| Compound | Symmetry | Method | Result |
|---|---|---|---|
| CaInNi₄ | F-43m | GGA-PBE | formation energy -0.20 eV per atom |
| NaLiSi3O7 | Cc | r²SCAN | density 2.50 g/cm³; energy above competing phases 16 meV/atom; cohesive energy 5.87 eV/atom |